Formula; Case; Method; Remark; Thermodynamically stable charge state for EF at the GaN valence band maximum [e]; Favored charge state under n-type-limit conditions, EF = EC of GaN [e]
near-interfacial oxygen vacancy in the Al2SiO5/GaN(0001) system; 3.7 Å from interface 2 into the amorphous Al2SiO5, N-polar (000-1) GaN/Al2SiO5 interface, site with 1 Al + 1 Si neighbours; TASK; "one site in one model; shallow levels aren't counted; includes a wider rearrangement of the stack; a lower structure may be missing"; 2; 0.00
N vacancy with added Cl near the interface of SiO2 on the polar faces of GaN; 1.3 Å deep in GaN, interface 1, Ga-face (0001) GaN/SiO2; r²SCAN; "one site in one model; shallow levels aren't counted"; 2; 0.00
O on N's site with added H near the interface of Si3N4 on the polar faces of GaN; 1.4 Å into the GaN from interface 1, the Ga face, (0001), of GaN against Si3N4; HISS; "one site in one model; shallow levels aren't counted; its depth differs with its charge"; 2; 0.00
gallium vacancy near the heterointerface of pseudomorphic Al0.5Ga0.5N grown on GaN(0001); 1.6-Å depth in GaN relative to interface 2, (000-1) (N-polar) GaN face adjoining Al0.5Ga0.5N, bonded to 4 N atoms; TASK; "one site in one model; shallow levels aren't counted; the defect moves or rebonds away from this site"; 3; -3